First-principles data

HSE06, of the electrons alone, at long wavelengths run on TiWO₅ (P-1) finished: birefringence = 0.199, refr. index = 2.310
r2SCAN+U run on NiW₂O₆ (P4₂/mnm) finished: incompressibility = 216 GPa